* alpha-elemental boron (space group R$\bar{3}$m), (10$\bar{1}$0) in-plane biaxial strain of -0.8%: r²SCAN electron effective mass 0.65 m0; vs measured: unstrained B (β-rhombohedral, R-3m): electron mass 4.5 m_e
* YRu3Si2 (space group P6/mmm), -1.5% biaxial strain in the (10-10) plane: PBEsol lattice constant c 3.568 angstrom, D$_{calc}$ 8.015 g/cm^3, mean nearest-neighbour distance 2.509 angstrom, minimum first-shell distance around Si 2.381 angstrom, longest Si–neighbour distance in the first coordination sphere 2.393 angstrom, strain perpendicular to the (10$\bar{1}$0) plane 1.523 %
* Cr$_{2}$Ni$_{2}$La$_{8}$O$_{17}$ (space group C2): PBE+U volume per atom 13.6 A^3/atom
* Hf$_{2}$CAs (space group R$\bar{3}$m): LDA D$_{calc}$ 12.15 g/cm^3, mean nearest-neighbour distance 2.398 angstrom, lattice parameter a 3.398 angstrom, lattice constant c 18.20 angstrom, average distance from the As site to its 6 nearest neighbors 2.678 angstrom